DFT results

* ordered RuGe₀.₂Si₀.₈ (R-3m), +2.4% shear strain between [1-100] and [11-20]: r2SCAN average nearest-neighbor distance 2.507 Å, d_min(Ge–first shell) 2.536 Å, first-shell Ge bond distance (max.) 2.588 Å
* ordered Ta₀.₅Nb₀.₅P (Pmm2), +1% uniaxial strain along [100], other dimensions held: PBEsol average nearest-neighbor distance 2.525 Å, d_min(P–first shell) 2.522 Å, first-shell P bond distance (max.) 2.530 Å
* Ga4P3As (Amm2), +2.25% uniaxial strain along [100], other dimensions held: PBEsol average nearest-neighbor distance 2.376 Å, d_min(P–first shell) 2.359 Å, first-shell P bond distance (max.) 2.404 Å
* Hg₆Si₂O₇, isolated sheet, +2.4% uniaxial strain along a shortest lattice vector, other dimensions held: PBE average nearest-neighbor distance 1.839 Å, thickness excluding van der Waals radii 4.382 Å, d_min(Hg–first shell) 2.105 Å, first-shell Hg bond distance (max.) 2.154 Å
* LaHg₂ (P6/mmm), -3% biaxial strain in the (0001) plane, other dimensions held: r2SCAN average nearest-neighbor distance 2.992 Å, d_min(La–first shell) 3.357 Å, first-shell La bond distance (max.) 3.674 Å
* SnSe₂ (P4₂/nmc), on the lattice of ZrSe2: PBE average nearest-neighbor distance 2.649 Å, average Sn-site bond length (4 nearest neighbors) 2.649 Å
* HfRuTiN3 (Imm2), on the lattice of HfZrTiN3: PBEsol average nearest-neighbor distance 2.129 Å, average Ru-site bond length (6 nearest neighbors) 2.263 Å
* WMo3STe7 (Pm), +6.75% shear strain between [010] and [001]: r²SCAN+D3(BJ) average nearest-neighbor distance 2.673 Å, d_min(W–first shell) 2.575 Å, first-shell W bond distance (max.) 2.957 Å
* A-type Pr₂O₃, +2% biaxial strain in the (10-10) plane, other dimensions held: PBE average nearest-neighbor distance 2.396 Å, d_min(Pr–first shell) 2.328 Å, first-shell Pr bond distance (max.) 2.715 Å
* ordered In₀.₇₅Ga₀.₂₅As (P-43m), on the lattice of In3GaP4: PBEsol average nearest-neighbor distance 2.443 Å, average As-site bond length (4 nearest neighbors) 2.499 Å
* InGa₅N₆ (P3m1), +3% biaxial strain in the (0001) plane, other dimensions held: r2SCAN average nearest-neighbor distance 1.985 Å, d_min(In–first shell) 2.106 Å, first-shell In bond distance (max.) 2.211 Å
* dolomite-type MgCdC₂O₆, +5.4% shear strain between [1-100] and [0001]: PBE average nearest-neighbor distance 1.475 Å, d_min(O–first shell) 1.295 Å, first-shell O bond distance (max.) 1.302 Å
* B20 CoSi (P213), +1% biaxial strain in the (001) plane, other dimensions held: PBEsol average nearest-neighbor distance 2.317 Å, d_min(Si–first shell) 2.317 Å, first-shell Si bond distance (max.) 2.750 Å
* MnFe₂Ge (R-3m), +3% biaxial strain in the (0001) plane, other dimensions held: PBE (remark: doubtful) average nearest-neighbor distance 2.456 Å, d_min(Fe–first shell) 2.440 Å, first-shell Fe bond distance (max.) 2.943 Å
* Hf₃Ta₂S₆Se₄ (P3m1), +2.4% biaxial strain in the (0001) plane, other dimensions held: PBE+D3(BJ) average nearest-neighbor distance 2.564 Å, d_min(S–first shell) 2.515 Å, first-shell S bond distance (max.) 2.534 Å
* TaPF (P3m1), +2% uniaxial strain along [1-100], other dimensions held: PBE+D3(BJ) average nearest-neighbor distance 2.330 Å, d_min(P–first shell) 2.437 Å, first-shell P bond distance (max.) 2.438 Å